Formula, Symmetry, Functional, Formation energy [eV/atom], experiment
Au2 Ca1 Ge2, "I4/mmm, No. 139", r2SCAN, -0.46, -
bismuth selenobromide, "Pmmn, No. 59", r²SCAN+rVV10, -0.58, -
Zr2CS2, P-3m1, r2SCAN, -1.38, -
Ba1 P2 Sn2, "R-3m, No. 166", r²SCAN+rVV10, -0.61, -
ScNi4Ga, F-43m, r2SCAN, -0.41, -
Li1 Si2 Y2, "P4/mbm, No. 127", PBEsol, -0.71, -
Ba1 O5 Si1 Yb2, "I4/mcm, No. 140", r2SCAN, -3.15, -
YAl2AsSe6, P1, r2SCAN, -1.05, -
Li3AuTe2, Ibam, r²SCAN+rVV10, -0.85, -
B1 Mg1 Na1 O3, "C2/c, No. 15", r²SCAN+rVV10, -2.66, -
VSbO4, I41/a, r2SCAN, -1.97, -
Sb2SiS3F4, R3, r²SCAN+rVV10, -1.77, -
Al1 Ge1 Y1, "P-6m2, No. 187", r2SCAN, -0.68, -
Al3 As1 O6, "P-3, No. 147", r²SCAN+D4, -2.83, -
L12 ScPd3, Pm-3m, r2SCAN, -0.87, -
As4 Cu6 Hg3 S12, "R3, No. 146", HSE06, -0.28, -
Ga2 Ir1 La1, "Cmcm, No. 63", r2SCAN, -0.79, -
Li3 N1 Tl1, "P3m1, No. 156", r²SCAN+rVV10, -0.31, -
Bi1 Na1 Pb2 S4, "P4/nmm, No. 129", r²SCAN+rVV10, -0.73, -
N7 Si5, "P-6, No. 174", r2SCAN, -1.20, -
Ca2 Co1 Fe1 O6, "R-3, No. 148", r²SCAN+U, -2.04, -
Mo1 O6 Te1, "R-3, No. 148", r²SCAN+rVV10, -1.50, -
HgF, I4/mmm, rev-vdW-DF2, -1.24, formation enthalpy = -485.34 kJ/mol for Hg2F2 (298 K)
As4 Cd1 Pd3 Sr3, "Pmmm, No. 47", r2SCAN, -0.92, -
As3 Cs1 O6 Sn1, "R3, No. 146", r2SCAN, -1.40, -
SrCdS2, Pnma, r2SCAN, -1.59, -
C1 F1 O3 Pb1 Rb1, "P-6m2, No. 187", r2SCAN, -1.93, -
KSnAsTe, Pca21, r2SCAN, -0.58, -
wurtzite indium phosphide, "P6_3mc, No. 186", rev-vdW-DF2, -0.20, InP (F-43m): formation enthalpy = -88.7 kJ/mol (298 K)
In1 La1 Pt1, "P-62m, No. 189", r2SCAN, -1.10, -
BiI3, Pnma, r²SCAN+D4, -0.49, BiI3 (R-3): formation enthalpy = -151 kJ/mol (298 K)
As1 Mg1 Sb1, "I2_12_12_1, No. 24", HSE06, -0.33, -